{"formula": "In2Se2S", "sg": "I41md", "xc": "r2SCAN", "formation enthalpy [eV/atom]": -0.66}
{"formula": "monoclinic Cl3 Lu1 Y1", "sg": "No. 12", "xc": "r²SCAN+rVV10", "formation enthalpy [eV/atom]": -2.18}